Simulation summary

1. Al2 Ge1 La2 S8 [Cmc21]: r²SCAN (remark: signs depend on the cell's orientation) r33 (ionic) -0.78 pm/V, r13 (ionic) 1.16 pm/V, r42 (ionic) 0.84 pm/V, r23 (ionic) 0.76 pm/V, r51 (ionic) 0.34 pm/V